Simulation summary

With rev-vdW-DF2, we obtain for the Al(C2H5) adsorbate on the Al3Sc(111) slab with mixed Al–Sc termination and a pre-existing Al adlayer of 13.8 atoms/nm² (surface cell area 1.16 nm²) a shortest Al(adsorbate)–Al(surface) bond length of 2.59 Å, an Al-C bond length of the adsorbed species of 1.98 Å, a C-H bond length of the adsorbed species of 1.10 Å and a C–C bond length in the adsorbate of 1.54 Å.
With rev-vdW-DF2, we obtain for Al(Me-amd)(C2H5) adsorbed on Al-terminated RuAl(100) (Me-amd: N,N'-dimethylacetamidinate) a shortest Al(adsorbate)–Al(surface) bond length of 2.57 Å, a nearest-neighbour N_ads–Al_surf distance of 2.03 Å, a nearest-neighbour C_ads–Al_surf distance of 2.04 Å, a d_max(Al-C) within the adsorbate of 2.49 Å, a maximum C–C bond distance in the adsorbate of 1.54 Å and an Al-N bond length of the adsorbed species of 1.95 Å.